compound & case & functional & remark & initial-state ΔBE(O 1s) vs. the O mean in the defect-free film [eV] & O 1s binding energy shift without final-state effects, relative to the same atom in the absence of the defect [eV] \\
\hline
In-Ga-Zn oxide (amorphous, 4:2:3 metal atomic ratio) & O atom (bonded to 3 In and 1 Zn; 2.90 Å from the defect) at interstitial H (charge -1; as H on metal; nearest metals Zn at 1.7 Å, Zn at 1.8 Å, In at 2.4 Å, In at 3.2 Å and Ga at 3.2 Å) & DFT-r2SCAN & not checked against measurements; a learned potential made the glass; usually not the lowest form at this charge; includes a lasting rearrangement of the glass; without the cell's charged background, about 0.2 eV higher per unit of positive charge; with the core hole its sign may differ & -0.39 & -0.16 \\
a-InGaZnO$_4$ (cooling rate 270 K/ps) & O atom (bonded to 1 In, 1 Ga and 1 Zn; 2.60 Å from the defect) at an O vacancy holding two H (charge 0; as two H on metals; the missing O was bonded to 2 In, 1 Ga and 1 Zn; nearest metals Ga at 1.8 Å, In at 2.2 Å, In at 2.3 Å, Zn at 2.3 Å and In at 3.6 Å) & DFT-r2SCAN & not checked against measurements; a learned potential made the glass; with the core hole its sign may differ & 0.24 & 0.33 \\
amorphous GaZnO_x (Ga/Zn = 1/2) & O atom (bonded to 4 Zn; 3.39 Å from the defect) at an O vacancy (charge 0; the missing O was bonded to 1 Ga and 2 Zn; nearest metals Ga at 1.5 Å, Zn at 1.6 Å, Zn at 2.0 Å, Ga at 3.1 Å and Zn at 3.6 Å) & DFT-r2SCAN & not checked against measurements; a learned potential made the glass; with the core hole its sign may differ & -0.29 & 0.15 \\
In-Ga-Zn oxide (amorphous, 10:1:1 metal atomic ratio) & O atom (bonded to 4 In; 2.73 Å from the defect) at an O vacancy holding one H (charge +1; as H on metal; the missing O was bonded to 3 In; nearest metals In at 1.9 Å, In at 2.2 Å, In at 2.8 Å, In at 3.3 Å and In at 3.6 Å) & DFT-r2SCAN & not checked against measurements; a learned potential made the glass; without the cell's charged background, about 0.2 eV higher per unit of positive charge; with the core hole its sign may differ & 0.40 & 0.27 \\